Calculated properties

With DFT-HSE06, we obtain for a (211)-oriented Sn2Ag3Ge3P6 surface in I-43m (top layer Ag, then 2 Sn, P, 2 P and Ge2P4, from the bulk band edges) an electron affinity (EA) of 4.8 eV. With DFT-HSE06, we obtain for a (110)-oriented Ga4AsP3 surface in P-43m (top layer Ga2P2, then Ga2AsP, from the bulk band edges) an electron affinity (EA) of 3.7 eV. With DFT-r2SCAN, we obtain for a (110)-oriented kesterite SnBeCu2Se4 surface (top layer half a plane of Se, then CuBe, from the bulk band edges) an electron affinity (EA) of 5.1 eV. With r2SCAN+rVV10, we obtain for the (001) facet of calcium tin fluoride (CaSn2F6) in P-1 (top layer F, then Sn, from the bulk band edges) an electron affinity (EA) of 2.2 eV. With DFT-r2SCAN, we obtain for the (010) facet of yttrium gallium oxide (Y3GaO6) in Cmc2_1 (top layer 2 O, then O and 3 Y, from the bulk band edges) an electron affinity (EA) of 2.8 eV. Calculations on the (102) facet of thallium cadmium bromide (TlCdBr3) in Pnma (top layer Tl, then Br, from the bulk band edges) with r2SCAN+rVV10 yield an electron affinity (EA) of 3.1 eV. With r2SCAN+rVV10, we obtain for a (101)-oriented C9H7NaO7 surface in P-1 (top layer O, then H, from the bulk band edges) an electron affinity (EA) of 3.3 eV. With DFT-HSE06, we obtain for the (001) surface of Sr8Bi4OF2 in I4/mmm (ending in Sr over Bi, from the bulk band edges) an electron affinity (EA) of 1.7 eV. With DFT-HSE06, we obtain for the (20-1) facet of barium vanadium oxide (Ba3V4O13) in C2/c (top layer O, then O and VO3, from the bulk band edges) an electron affinity (EA) of 4.0 eV. Calculations on a (110)-oriented K4GeP4S12 surface in C2/c (top layer S, then K and 2 S, from the bulk band edges) with r2SCAN+rVV10 yield an electron affinity (EA) of 3.1 eV. Calculations on a (001)-oriented ErO2H2Cl surface in P2_1/m (top layer Cl, then H, from the bulk band edges) with DFT-HSE06 (remark: 4f levels left out) yield an electron affinity (EA) of 2.1 eV. Calculations on the (010) facet of magnesium cadmium telluride (MgCd2Te3) in Cc (top layer MgCdTe2, then Cd2Te2, from the bulk band edges) with DFT-HSE06 yield an electron affinity (EA) of 3.8 eV.